Computed values

When Y2H2Te3Se (space group Pm) is calculated with r2SCAN+D3(BJ), the hole conductivity effective mass (directional harmonic mean) is 0.373 m_0, the maximum phonon frequency at Γ (simulation cell) is 2104 cm^-1 and the mixing enthalpy with respect to P21/m YHSe2 and P21/m YHTe2 is 13.16 meV atom⁻¹.

We ran r²SCAN on Na3AgAu2F6 (space group C2/m) (remark: doubtful) and found that its hole conductivity effective mass (directional harmonic mean) is 7.593 m_0.